Na2CO3 (C2/m), Al-on-C substitution, 1 in 8
functional: r²SCAN+rVV10
remark: doubtful: it includes the strain energy of another functional's geometry
substitution energy E_sub: 1.41 eV

PdTe2 (P-3m1), (10-10) surface, 10.6 Å film
functional: LDA
WF: 5.01 eV

intermetallic Au2Cu (P-3m1), (0001) face, 13.2 Å film
functional: LDA
remark: doubtful: the k-mesh, or the interpolation on it, may be too coarse
density of states within about 0.2 eV of the Fermi energy: 0.288 states/eV per atom

intermetallic PtCu5 (C2/m), (100) face, 10.5 Å film
functional: AM05
WF: 4.39 eV

TiZrCaSrO6 (I-4)
functional: HSE06
remark: doubtful: it includes the strain energy of another functional's geometry
alloy formation enthalpy from the I4/m parent compounds Sr2ZrTiO6 and Ca2ZrTiO6: 3.232 meV/atom

Li3BS3 (Pnma), Be-on-B substitution, 1 in 4
functional: PBEsol
calculated largest Eg near the Fermi energy: 2.722 eV
calculated energy gap between occupied and unoccupied states: 0.000 eV

GaPN2O (Cm), (010) face, 17.6 Å film
functional: PBEsol
calculated direct band gap: 3.132 eV

Mg6SiSnGe (Imm2)
functional: PBEsol
volume per atom: 22.6 Å³/atom

InLiO (indium lithium oxide) (P4/mmm), (110) face, 10.4 Å film
functional: LDA
specific surface energy: 0.60 J/m2

Na4AgCl5 (sodium silver chloride) (Immm), (100) face, 6.0 Å film
functional: PBE+D3(BJ)
EA: 3.51 eV

ZrPdTe4 (C2/m)
functional: WC
calculated band gap: 0.00 eV

intermetallic IrCu (R-3m), (11-20) face, 5.3 Å film
functional: PET-OMAD-S (machine-learned potential)
specific surface energy: 2.73 J/m2